crystal & case & method & formation energy [eV/atom] \\
\hline
ordered Mo$_{0.75}$W$_{0.25}$Te$_2$ & nanosheet & GGA-PBEsol & -0.21 \\